## Sr<sub>3</sub>PbS<sub>4</sub> [I4/mmm]
r2SCAN+rVV10 results
CB to CB+1 separation ΔE at the CBM k-point: 0.30 eV
minimum energy spacing between the highest and second-highest valence bands near the band edge: 1.13 eV
hole effective mass in the lightest direction: 0.19 m_0
m<sub>h</sub>* along the heaviest direction: 20.51 m_0
abs(E<sub>v</sub>↑ − E<sub>v</sub>↓): 0.00 eV
energy separation to the next band at the valence band maximum: 1.22 eV